DFT results

r2SCAN run on Ta₅Os(20-1) surface [C2/m] finished: specific surface energy = 2.79 J/m2
r2SCAN run on cubic elpasolite cesium sodium yttrium fluoride(100) surface finished: specific surface energy = 0.37 J/m2
r2SCAN run on CaSi(BO₃)₂(11-26) surface [R-3] finished: specific surface energy = 0.92 J/m2
r2SCAN run on wurtzite cadmium telluride(21-30) surface finished: specific surface energy = 0.24 J/m2
r2SCAN run on Hf₂NiAl₃(01-15) surface [R-3m], treated as non-magnetic finished: specific surface energy = 2.12 J/m2
r2SCAN+rVV10 run on Ag3SnTe4 [I-42m], (211) surface finished: specific surface energy = 0.44 J/m2
r2SCAN run on La3Pt4Zn7 [Immm], (011) surface finished: specific surface energy = 0.95 J/m2
r2SCAN run on Nb₅In(110) surface [C2/m] finished: specific surface energy = 2.15 J/m2